DFT results

[DFT-PBEsol] GaVO₄ (F-43m), in the unit cell of AlVO₄ (remark: without LO-TO splitting): highest zone-center phonon frequency = 1106 cm-1
[DFT-PBEsol] NiZn₂Si (I-4m2), in the unit cell of NiCu₂Si (remark: without LO-TO splitting): highest zone-center phonon frequency = 326 cm-1